PBEsol predicts that Cr2Co3 (space group I4/mmm) (at 5 GPa) has a mean atomic volume of 10.1 Å³ per atom.